{"compound": "ruthenium monoaluminide", "space_group": "Pm-3m", "system": "vanadium diffusing by the vacancy mechanism, initial configuration V on Ru site plus V(Ru), ground-state pair has V shifted to the Al site", "method": "DFT-r2SCAN", "remark": "this method missed its lab check; an upper bound", "activation energy of diffusion at a fixed vacancy concentration [eV]": 1.47}
{"compound": "H2 adsorbed on Ru(0001) precovered with 1.9 Me-amd per nm²", "system": "1.59 nm² cell, Me-amd: N,N'-dimethylacetamidinate", "method": "RPBE//rev-vdW-DF2", "remark": "the same calculation in rev-vdW-DF2 missed its lab check on clean surfaces", "adsorption energy (negative if bound) [eV]": -0.13}
{"compound": "niobium trialuminide", "space_group": "I4/mmm", "system": "Co diffusing by the vacancy mechanism, substitutional on the Al site, paired with V_Al", "method": "RPBE on r²SCAN geometries", "remark": "the same calculation in r2SCAN missed its lab check", "activation energy of diffusion at a fixed vacancy concentration [eV]": 1.30}
{"compound": "a shorted capacitor of wurtzite Zn0.67Mg0.33O (0001) between Rh-ended RhAl(001) electrodes", "system": "8 cation planes thick, ordered alloy with zigzag chains of the rarer cation, CsCl-type RhAl strained to fit the film, abrupt single-domain model, at the interface that the polarization points toward", "method": "r²SCAN+rVV10", "remark": "not checked against measurements; the electrode is strained by up to 5.8%", "distance from the film's outermost cations to the electrode's first plane [Å]": 2.14, "buckling of the electrode's first plane [Å]": 0.05, "Bader charge of the nearer half of the electrode [e/nm²]": -2.50, "mean Bader charge of the film's outermost O [e]": -1.38, "greatest height of the film's O beyond its outermost cations [Å]": -0.60}
{"compound": "OsAl", "space_group": "Pm-3m", "system": "free-standing 2.33 nm thick (110) film, 11-layer slab", "method": "DFT-r2SCAN", "relaxed interlayer spacing (layers 1 and 2 from the top) [Å]": 2.118, "relaxed interlayer spacing (layers 2 and 3 from the top) [Å]": 2.106, "relaxed interlayer spacing (layers 3 and 4 from the top) [Å]": 2.121}
{"compound": "CHOH on Rh(211) with 5.6 preadsorbed Cl atoms per nm²", "system": "A = 1.07 nm²", "method": "rev-vdW-DF2", "net Bader charge on the adsorbate [e]": 0.01, "work function change on adsorption [eV]": -0.11, "highest harmonic wavenumber of the adsorbate [cm-1]": 3302}
{"compound": "alpha-quartz germanium(IV) oxide", "system": "Hf_Ge defect, charge +1, spin 1/2, about C1 symmetry, nucleus: O with 2 Ge at 1.71 to 1.75 Å, 2.83 Å from the atom with the most spin", "method": "r²SCAN on HSE06 geometries", "quadrupole coupling eQVzz/h of ¹⁷O [MHz]": -7.65, "net spin on the atom (in its Voronoi cell) [electrons]": 0.040}
{"compound": "amorphous indium-gallium oxide (1:5 In:Ga)", "system": "O atom (of those within 4 Å) whose 1s level changes most at an O vacancy holding two H (charge 0)", "method": "HSE06 on r²SCAN geometries", "remark": "such values missed their lab check; a learned potential made the glass; some sites include a lasting rearrangement of the glass", "size of the quadrupole coupling C_Q of ¹⁷O (mean over 8 sites) [MHz]": 3.99, "size of the quadrupole coupling C_Q of ¹⁷O (lowest of 8 sites) [MHz]": 1.81, "size of the quadrupole coupling C_Q of ¹⁷O (highest of 8 sites) [MHz]": 5.68, "scatter (1σ) of the size of the quadrupole coupling C_Q of ¹⁷O (over 8 sites) [MHz]": 1.57}
{"compound": "amorphous phase of In-Ga-Zn-O with 3:2:1 cation stoichiometry", "system": "O atom (bonded to 3 Ga at 1.83 to 1.88 Å), quenched, defect-free, sample ID 8", "method": "LAK on r²SCAN geometries", "remark": "such values missed their lab check; a learned potential made the glass", "quadrupole coupling C_Q of ¹⁷O [MHz]": 5.26}
{"compound": "amorphous phase of In-Ga-Zn-O with 2:1:3 cation stoichiometry", "system": "H atom (neighbours Zn at 1.81 Å (which has 3 O), In at 1.88 Å (3 O); nearest O at 2.78 and 2.86 Å) at an O vacancy holding one H (charge +1; as H on metal; the missing O was bonded to 2 In and 2 Zn; nearest metals Zn at 2.0 Å, In at 2.1 Å, In at 2.4 Å, Zn at 2.5 Å and Zn at 3.5 Å)", "method": "LAK on r²SCAN geometries", "remark": "such values missed their lab check, which had only other elements; a learned potential made the glass", "quadrupole coupling C_Q of ²H [MHz]": 0.037, "field-gradient asymmetry η": 0.74}
{"compound": "interstitial Zn impurity in a-Si:H with hydrogen concentration of 10 at.%", "system": "charge state 0, averaged over cells", "method": "DFT-r2SCAN", "remark": "a learned potential made the glass; a saddle is unconfirmed", "net spin moment (at the transition state of migration) [μB]": 0.0, "distance from Zn to its nearest atom (at the transition state of migration) [Å]": 2.35, "strain energy of the glass (at the transition state of migration) [eV]": 1.95}
{"compound": "bare GaN(10-10)", "system": "C atom (bonded to H and 2 C, and to Ga of the surface) of intact adsorbed Pt(MeCp)Me3, coverage 1.01 per nm²", "method": "PBEsol ΔSCF on r²SCAN+rVV10 geometries", "remark": "not checked against measurements; partly dissociated, with a bond stretched by over 18%; at best metastable, as a reacted form is lower", "core-level C 1s binding-energy shift (relative to C bonded to H, 2 C and Pt in gaseous Pt(MeCp)Me3, 1.41, 1.43 and 2.33 Å from its heavy neighbours) [eV]": -1.24}
{"compound": "InGaZnO4 in non-crystalline form", "system": "reaction Ga-O + NH3 → Ga-NH2 + H-O of one molecule with one Ga-O bond, at a 1.84 Å scissile bond chosen as representative, where the attacked gallium has 4 O ligands and the leaving oxygen binds 2 Ga and 1 Zn at 115° and 122° to the bond", "method": "r²SCAN on r²SCAN+rVV10 geometries", "remark": "the same calculation in r2SCAN+rVV10 missed its lab check on reaction energies; a learned potential made the glass; other bonds change too; the search is unsure in glasses with a metal; the attacked bond doesn't fully break; includes a lasting rearrangement of the glass", "reaction energy (from the free gas and the empty glass, negative if favourable) [eV]": 1.81}
{"compound": "homogeneous gas-phase protolytic reaction between Sn(CH3O)Cl3 and CH3OH producing Sn(CH3O)2Cl2 and HCl", "method": "ωB97X-D3(BJ)", "reaction entropy at 298 K and 1 bar [J/(mol K)]": -23.1, "zero-point contribution to the reaction enthalpy [kJ/mol]": -10.6}
{"compound": "wurtzite zinc monoxide", "space_group": "P63mc", "system": "H_i-Ag_Zn complex, charge +1, spin 1/2, about Cs symmetry, nucleus: Zn with 4 O at 1.96 to 2.01 Å, 3.76 Å from the atom with the most spin", "method": "DD-PBE0 on HSE06 geometries", "remark": "sensitive to the k-mesh; the isotropic part lacks core polarization", "isotropic ⁶⁷Zn hyperfine coupling a [MHz]": -4.54, "axial ⁶⁷Zn hyperfine coupling b (A∥ = a + 2b) [MHz]": 1.26}
{"compound": "bare AlN(10-10)", "system": "surface Al atom (bonded to 3 N, and to N of the adsorbate; level with the adsorbate-free surface's top heavy atom) beside reacted SiH3(NiPr2) (split into C6H16NSi (on Al and N) and H (on Al)), coverage 1.08 per nm²", "method": "PBEsol ΔSCF on r²SCAN+rVV10 geometries", "remark": "its lab check passed, but had no case like this; other products may be lower", "core-level Al 2p3/2 binding-energy shift (relative to the substrate's own line) [eV]": 0.34}
{"compound": "cubic gallium monoarsenide", "system": "O_As-Be_Ga complex, charge 0, atom: O with 3 Ga at 2.01 Å, part of the defect", "method": "DFT-r2SCAN", "Bader charge of O (ground state) [e]": -1.17}
{"compound": "amorphous phase of In-Ga-Zn-O with 1:2:1 cation stoichiometry", "system": "Ga atom (bonded to 4 O; 3.01 Å from the defect) at an O vacancy holding one H (charge +1; as H on metal; the missing O was bonded to 2 Ga and 1 Zn; nearest metals Ga at 1.6 Å, Zn at 2.6 Å, Ga at 2.7 Å, Ga at 2.9 Å and Ga at 3.1 Å)", "method": "HSE06 on r²SCAN geometries", "remark": "such values missed their lab check; a learned potential made the glass", "quadrupole coupling C_Q of ⁷¹Ga [MHz]": 11.6}
{"compound": "(0001) surface of β-Si3N4 bearing 6.0 NH2 and 6.0 NH per square nanometer", "system": "band of the Si-N stretch of NH2 bonded to Si (3 modes per cell) at the reacting site before the step N-H* + HfCp(NMe2)3 → N-Hf(C5H5)(NMe2)2* + HNMe2, simulation cell of 1.5 nm²", "method": "rev-vdW-DF2", "remark": "such values missed their lab check in r2SCAN+rVV10", "harmonic wavenumber (intensity-weighted mean) [cm-1]": 810}
{"compound": "hydroxylated (001) face of monoclinic-phase ZrO2 with bridge-bonded OH at an areal density of 7.5 nm⁻²", "system": "band of the antisymmetric Zr-O stretch of OH bonded to two Zr (2 modes per cell) at the reacting site after the step O-H* + MoO2Cl2 → O-MoO2Cl* + HCl, simulation cell of 1.1 nm²", "method": "r²SCAN+rVV10", "remark": "such values missed their lab check in r2SCAN+rVV10; the product may have lower forms; less sure, as it couples to atoms that were held", "harmonic wavenumber of the band's lowest mode [cm-1]": 518, "harmonic wavenumber of the band's highest mode [cm-1]": 545}
{"compound": "SiClI2(ads) → SiI2(ads) + Cl(ads) on Ti5Si3(0001) with mixed Si/Ti termination", "method": "RPBE//rev-vdW-DF2", "remark": "the program warned about an electronic state; an earlier saddle may be higher; further bonds break past the saddle", "activation barrier from the adsorbed reactant [eV]": 0.40}
{"compound": "initially bare CoSi2(111), ending in a Si-Co-Si trilayer, after adsorbing 16.4 S per nm²", "system": "reaction 1/2 S2(g) → S(surface), 1.10 nm² cell", "method": "RPBE//r²SCAN+rVV10", "remark": "not checked against measurements; a rebuilt layer, which a real surface needn't reach", "mean reaction energy (from zero up to this coverage) [eV]": -1.22, "mean reaction energy (from 12.8 per nm² up to this coverage) [eV]": -0.99}
{"compound": "gaseous TiF4(C2H4)", "system": "name: (ethylene)tetrafluorotitanium", "method": "G0W0@ωB97X-D3(BJ)//ωB97X-D3(BJ)", "remark": "not checked against measurements", "binding energy of occupied level 1 (counted from the highest, with levels of like energy grouped) [eV]": 11.4, "binding energy of occupied level 2 (counted from the highest, with levels of like energy grouped) [eV]": 13.8, "binding energy of occupied level 3 (counted from the highest, with levels of like energy grouped) [eV]": 15.0, "binding energy of occupied level 4 (counted from the highest, with levels of like energy grouped) [eV]": 15.5, "binding energy of occupied level 5 (counted from the highest, with levels of like energy grouped) [eV]": 15.6, "binding energy of occupied level 6 (counted from the highest, with levels of like energy grouped) [eV]": 15.8}
{"compound": "(101) face of α-cristobalite (SiO2) bearing 4.9 single silanols (≡Si–OH) per square nanometre", "system": "reaction O-SiCl3* + OH → O-SiCl2(OH)* + Cl (ligand's substitution by a radical; following O-H* + SiCl4 → O-SiCl3* + HCl; the grafted Si is bonded to one O of the surface), simulation cell of area 1.63 nm²", "method": "HSE06-D3(BJ)//r²SCAN+rVV10", "lowest unoccupied level of the slab (after the step, with any gaseous product gone, relative to vacuum) [eV]": -1.48}